Simulation summary

When NbOClBr2 (C2) is calculated with GGA-PBEsol (remark: doubtful: it includes the strain energy of another functional's geometry), the E_f is -1.64 eV/atom.